Simulation summary

Task: estimate the r2SCAN+rVV10 result for HCl/fluorinated β-Ga2O3(010) (F_t 2.9 nm⁻², F_br 8.7 nm⁻²) (adsorbed as the whole molecule, 0.73 per square nanometre) (remark: partly dissociated, with a bond stretched by over 18%; the surface is metastable, as it has a lower form).
Answer: Bader charge on the adsorbate (net, positive for electron loss) 0.10 e and vacuum level shift upon adsorption -0.19 eV

Task: estimate the ωB97M(2)//PBE0-D3(BJ) result for the gas-phase reaction Ir(MeCp)(C2H4)2 → Ir(MeCp)(C2H4) + C2H4 (remark: not checked against measurements).
Answer: enthalpy of bond dissociation at 298 K 211.3 kJ mol⁻¹

Task: estimate the r2SCAN result for a Zn atom (bonded to 4 O; 2.89 Å from the defect) at an O vacancy (charge +2; the missing O was bonded to 4 Zn; nearest metals Zn at 2.1 Å, Zn at 2.3 Å, Zn at 2.3 Å, Zn at 2.4 Å and Zn at 2.9 Å) in amorphous Ga-Zn-O with Ga:Zn = 1:5 (remark: not checked against measurements; a learned potential made the glass; without the cell's charged background, about 0.2 eV higher per unit of positive charge; with the core hole its sign may differ).
Answer: initial-state Zn 1s core-level binding energy shift relative to the Zn average in the defect-free film 0.50 eV and defect-induced initial-state shift in the Zn 1s binding energy of the same atom 0.33 eV

Q: What does RPBE give for Cl_Co substitutional defect at the coincidence-site interface of CoAl(110) and cubic (3C) SiC(111) with Si termination (1 solute per 0.90 nm², 8:11 surface unit cell match, twist angle 12.4°, SiC strain 3.1% and -3.3%) (remark: the same calculation in r2SCAN missed its lab check; an idealized interface, with no sites tried inside the SiC; the host has moments that may be an artifact; the interface was relaxed in a higher electronic state)?
A: The ΔW_sep per solute atom (Rice-Wang), solute on the CoAl fracture surface, negative for embrittlement is -2.71 eV.

Task: estimate the HSE06 result for a V_O–2H complex near the a-SiO2/a-InGaZnO4 interface in model 2 (depth in a-InGaZnO4 = 0.5 Å, relative to interface 1) (remark: one site in one model; includes a wider rearrangement of the stack; a lower structure may be missing; the passivant doesn't stay bonded at the defect; binding against interstitial H probably comes from the glass's unlike sites, not an attraction; a nearby site is lower; a lower state of another sort isn't counted; an unsure charge correction; not checked against measurements).
Answer: binding energy, positive = bound, referenced to 2 separate H interstitial atoms 5.0 Å into the amorphous SiO2, at EF = E_mid(a-InGaZnO4) 1.16 eV

Task: estimate the r2SCAN result for Si substitution for Ni at the Σ11 (113)[1-10] symmetric tilt GB in fluorite NiSi2 (one antisite atom per 0.72 nm²) (remark: not checked against measurements).
Answer: energy change on moving the solute from a substitutional site in bulk NiSi2 to the most stable segregation site -0.61 eV

Task: estimate the r2SCAN+rVV10 result for the reaction Al-N + H2O → Al-OH + H-N of one molecule with one Al-N bond in amorphous-phase Al3O3N (for a single site chosen for its low-energy transition state, bond length 1.87 Å, the Al under attack bound to 2 O and 2 N and the departing N to 4 Al, Al–N–Al angles to the bond 82°, 110° and 156°) (remark: this method missed its lab check on reaction energies; a learned potential made the glass; other bonds change too; the search is unsure in glasses with a metal).
Answer: G(products) − G(reactants) at 25 °C with each gas at 1 bar 0.25 eV, G(products) − G(reactants) at 400 °C with each gas at 1 bar 0.90 eV and G(products) − G(reactants) at 900 °C with each gas at 1 bar 1.73 eV

Q: What does r2SCAN+rVV10 give for the reaction H* + H* → H2(g) (recombinative desorption) at neighbouring atoms of two dimers in one row (Si-H and Sn-H) on (2×1) phase of H-covered Si(001) (2.36 nm² simulation cell) (remark: this method missed its lab check on barriers)?
A: The forward reaction barrier, Ea,fwd is 1.64 eV, the Ea,rev (from adsorbed products) is 0.03 eV and the energetic span δE, max(Ej − Ei) with state j after state i, desorption included is 1.69 eV.

Task: estimate the r2SCAN on r2SCAN+rVV10 geometries result for a C atom (bonded to 3 H and C) of intact adsorbed acetic acid on Si-terminated bare CoSi2(111) surface (outermost trilayer Si-Co-Si) (adsorption density 0.91 nm⁻²) (remark: at best metastable, as a reacted form is lower; the hole is probably overscreened in this small cell; a charge-transfer final state, so the main line may lie higher).
Answer: final-state Bader charge of C, including the core-hole charge -1.11 e and adsorbate's uptake of Bader electrons in response to core ionisation (overstates the charge transfer) 0.61

Task: estimate the ωB97M-V/SMD//B3LYP-D4 result for the aqueous cleavage of the Si-O bond of Si(OH)3-OSiH3 (a cluster model of SiO2) by HF2⁻ with NH4⁺ (3 further explicit waters, etchant at 1 mol/L, its parts already together, associative path) (remark: this method missed its lab check).
Answer: Gibbs free energy of association of the separated reactants into the reactant complex at 25 °C 10.3 kJ mol⁻¹, Gibbs free energy of the first transition state (Si-F bond formation) relative to the separated reactants at 25 °C 49.9 kJ mol⁻¹, G(first intermediate, adduct) − G(separated reactants) at 25 °C 34.5 kJ mol⁻¹, free energy of intermediate 2 (an adduct) with respect to the isolated reactants at 25 °C 35.3 kJ mol⁻¹, Gibbs free energy change from the isolated reactants to transition state 3 (silicon–oxygen bond scission) at 25 °C 40.4 kJ mol⁻¹ and Gibbs free energy change from the separated reactants to the product complex at 25 °C 14.0 kJ mol⁻¹

Task: estimate the r2SCAN+rVV10//rev-vdW-DF2 result for the sublimation Al3(NMe2)3H6(s) → Al3(NMe2)3H6(g) (molecular crystal, space group P21/c, 4 formula units per primitive cell) (remark: the same calculation in rev-vdW-DF2 missed its lab check on differences between like compounds).
Answer: static-lattice sublimation energy 101.8 kJ mol⁻¹ and ΔH_sub(298 K) 98.1 kJ mol⁻¹

Q: What does HSE06-D3(BJ)//r2SCAN+rVV10 give for the reaction [C4H9S]* + TiCl4 → Cl* + [C4H9S]TiCl3 at a full inhibitor layer of butanethiol (bound by BuSH + OH* → C4H9S* + H2O; 2.7 per nm²), less one molecule per cell, on amorphous TiO2 surface bearing 4.1 OH groups per nm² (1.46 nm² periodic slab model) (remark: not checked against measurements; one patch of a glass that a learned potential made)?
A: The ΔE_rxn (separated reactants → separated products) is 0.33 eV.

Task: estimate the r2SCAN+rVV10//rev-vdW-DF2 result for the dissociation of adsorbed Rh(acac)3 into adsorbed Rh(CH3C(O)CHC(CH2)O)(acac)2 and adsorbed H on Rh(211) (acac: acetylacetonate) (remark: this method puts whole depositions too far uphill; the slab's lower magnetic state isn't used).
Answer: ΔE_rxn (species adsorbed separately) -2.12 eV

Q: What does HSE06 give for interstitial H near the SiO2/GaN interfaces on both polar faces (interface 2: SiO2 on N-face GaN(000-1), distance into amorphous SiO2: 0.1 Å, coordination at charge +1: 1 N, at charge -1: 1 Si) (remark: one site in one model; one charge is only metastable; the H stays a proton, with its electrons on the stack's own atoms; this method missed its lab check; includes rebonding)?
A: The defect transition level above the valence band of GaN for charge 0 → +1, without lattice relaxation after the transition is 1.58 eV, the E(q = +1, geometry of q = 0) − E(q = +1, relaxed geometry) is 2.46 eV and the ΔQ (+1/0) is 8.3 amu^½ Å.

Q: What does r2SCAN+rVV10 give for the reaction CH3* + H* → CH4(g) (recombinative desorption) at two neighbouring top atoms (Al-CH3 and Ga-H) on otherwise H-covered GaN(0001) (H on three top atoms in four, 1.05 nm² cell) (remark: not checked against measurements)?
A: The ΔE_rxn (separated products) is 2.17 eV.

Q: What does rev-vdW-DF2 on r2SCAN+rVV10 geometries give for one Mo atom on a substrate-free 1H-MoSe2 single layer with an isolated Se vacancy in the upper atomic plane of Se (remark: the same calculation in r2SCAN+rVV10 missed its lab check; the top is a crossing of two electronic states)?
A: The penetration transition-state energy vs. free atom is -1.42 eV and the energy at the through-sheet saddle point with respect to an adatom on the defect-free sheet is -0.31 eV.